When P21/c HfO2 co-doped with 6.25% Sc on the cation sublattice and 3.12% H on the anion sublattice (relaxed lattice parameters and positions (zero stress), one Hf30Sc2O62H2 SQS, no configurational averaging) is calculated with r2SCAN+rVV10, the β is 99.5 deg and the volume/cation is 34.20 Å³. We ran LAK on r2SCAN geometries on AlAs (F-43m) with Ge replacing 1.56% of the Al atoms (3.4×10²⁰ cm⁻³) (periodic dopants in the neutral charge state, lattice vectors of the r2SCAN-relaxed undoped host, spin-orbit effects omitted) (remark: not checked against measurements) and found that its computed E_g (undoped host) is 2.168 eV. When a single scandium solute atom on a substitutional site 4.6 Å below the (110) surface of niobium is calculated with r2SCAN+rVV10 on rescaled rev-vdW-DF2 geometries (remark: the same calculation in rev-vdW-DF2 missed its lab check on pure metals), the ΔE_sub (Sc from Sc(s), Nb to Nb(s)) is 0.67 eV. When a substrate-free HfO2 film with a thickness of 6 cation layers, cut parallel to the (100) plane of the polar Pca21 crystal (polar axis c, 1×2 cell, bare, doped with 1 N for O and 1 F for O per 51 Å² cell, dopants in the outermost cation layer) is calculated with one-shot HSE06 on r2SCAN+rVV10 orbitals and geometries (remark: not checked against measurements; the k-mesh can miss a band edge), the ionization potential (IP) at the face nearest the dopants is 7.77 eV, the ionization energy at the surface far from the dopants is 8.25 eV, the surface electron affinity on the side of the slab closer to the dopants is 2.67 eV, the electron affinity of the far surface is 3.15 eV and the computed band-gap energy (counting any surface states) is 5.1 eV. When the reaction HfH(cyclo[CCHCHCHCH])CpCl* → HfHCpCl* + cyclo[CCHCHCHCH]* on Hf/N-terminated HfN(100) is calculated with rev-vdW-DF2 (remark: this method missed its lab check), the forward activation barrier from the adsorbed reactant is 1.61 eV. We ran r2SCAN meta-GGA on As substituting for Si at the (111) twin boundary in MnP-type NiSi (one solute atom per 1.14 nm²) (remark: not checked against measurements; the cut leaves faces that lie above the crystal's plain ones) and found that its Δ(2γ_int) per solute atom in the Rice-Wang model, solute in the as-cleaved position (negative = embrittling) is -0.81 eV, its change in work of separation per unit area (solute left in its as-cleaved position) is -0.11 J/m² and its FS segregation energy of the solute from a substitutional site in bulk NiSi, solute remaining at the site exposed by cleavage (negative = bound) is -1.12 eV. When the gas-phase dissociative electron attachment e⁻ + NiMe2(cod) → NiMe(cod)⁻ (rearranged) + CH3 (cod: 1,5-cyclooctadiene) is calculated with ωB97M-V//ωB97X-D3(BJ) (remark: not checked against measurements), the thermodynamic threshold energy at 0 K is 1.56 eV. When perovskite BaTiO3 with 1 Mg and 1 W both substituting for Ti per 8 formula units (minimum-energy configuration among those sampled, fully optimized, Cm symmetry, a ≤ b ≤ c in pseudocubic notation) is calculated with PBEsol on r2SCAN+rVV10 geometries (remark: this method missed its lab check), the optical dielectric constant along the a axis is 5.69, the b-axis optical permittivity is 5.69 and the high-frequency dielectric constant along c is 5.59. When an O atom (bonded to 1 In, 2 Ga and 1 Zn; 2.96 Å from the defect) at interstitial H (charge -1; as H on metal; nearest metals Zn at 1.6 Å, Ga at 1.7 Å, Zn at 3.0 Å, Ga at 3.2 Å and In at 3.3 Å) in a-InGaZnO4 model prepared by cooling at 3 K/ps is calculated with HSE06 on r2SCAN geometries (remark: such values missed their lab check; a learned potential made the glass; usually not the lowest form at this charge), the ¹⁷O QCC (C_Q) is 2.83 MHz. We ran RPBE//rev-vdW-DF2 on SiHCl3* → SiHCl2* + Cl* on Co/Si-terminated CoSi(100) with 1.9 (EtCp) per nm² already adsorbed (1.56 nm² surface supercell) (remark: DFT didn't follow the whole path) and found that its reverse activation energy relative to the separately adsorbed products is 1.45 eV. When an extra Be atom in amorphous MoN (relaxed from the largest voids, mean over sites) is calculated with r2SCAN meta-GGA (remark: a learned potential made the glass), the atomic magnetic moment of Be at a local energy minimum is 0 Bohr magnetons and the d_NN of Be at its relaxed site is 1.67 Å. We ran r2SCAN meta-GGA on an O atom (bonded to 3 Zn at 1.88 to 1.93 Å) in amorphous Ga-Zn oxide (Ga:Zn = 1:2) (defect-free, quenched sample 4) (remark: such values missed their lab check; a learned potential made the glass) and found that its ¹⁷O QCC (C_Q) is 5.09 MHz and its EFG asymmetry parameter η is 0.73.